First-principles data

| compound | space group | theory | remark | Pugh ratio (K/G) | longitudinal wave speed cL [km s⁻¹] | transverse acoustic velocity [km s⁻¹] | average sound speed v_avg [km s⁻¹] | Debye temp. [K] | glass limit of κ_lat [W/(m·K)] |
|---|---|---|---|---|---|---|---|---|---|
| Cu₂CoF₆ | Cc | r2SCAN+U | - | 2.55 | 4.37 | 2.22 | 2.49 | 325 | 0.95 |
| MgGa₅Al | P4/mmm | r2SCAN | metallic, and in good metals electrons carry most of the heat | 3.37 | 4.06 | 1.87 | 2.11 | 238 | 0.62 |
| KTlO | C2/m | r2SCAN | - | 1.80 | 2.65 | 1.50 | 1.67 | 173 | 0.38 |
| Sr3ScTa2O9 | P-3m1 | r2SCAN | metallic, and in good metals electrons carry most of the heat | 1.86 | 6.68 | 3.74 | 4.16 | 524 | 1.4 |
| Ca3In4Al2 | C2/m | r2SCAN | metallic, and in good metals electrons carry most of the heat | 1.45 | 4.12 | 2.47 | 2.73 | 275 | 0.58 |
| MnFe₂Co | I4/mmm | r2SCAN | metallic, and in good metals electrons carry most of the heat | 1.76 | 5.77 | 3.28 | 3.65 | 478 | 1.3 |
| Ca₂La₃Rh₂ | C2/m | r2SCAN | metallic, and in good metals electrons carry most of the heat | 2.04 | 3.16 | 1.72 | 1.92 | 183 | 0.38 |
| RuIr₆Ga | P4/mmm | r2SCAN | metallic, and in good metals electrons carry most of the heat | 1.87 | 5.40 | 3.02 | 3.36 | 414 | 1.1 |
| C₁₄H₆Ag₂N₂NiO₁₀ | P1̄ | r2SCAN+rVV10 | - | 2.45 | 3.96 | 2.04 | 2.28 | 311 | 0.94 |
| HfPd₆Au | P4/mmm | r2SCAN | metallic, and in good metals electrons carry most of the heat | 3.09 | 4.42 | 2.10 | 2.36 | 281 | 0.77 |
| MgZn₂CrN₄ | Pmn2₁ | r2SCAN | - | 2.41 | 7.18 | 3.71 | 4.15 | 548 | 1.6 |
| Y₂RhIrB₂N₂ | P4̄m2 | r2SCAN | metallic, and in good metals electrons carry most of the heat | 2.08 | 6.40 | 3.47 | 3.87 | 492 | 1.4 |